Compound & Space group & Case & Functional & Result \\
\hline
PZT 50/50 & I4mm & (001) plane strained biaxially by -0.75% & PBEsol & calculated Eg^dir 2.639 eV \\
cesium silver fluoride (CsAgF2) & P4/mmm & - & PET-OMat-S (machine-learned potential) & volume 23 Å^3/atom \\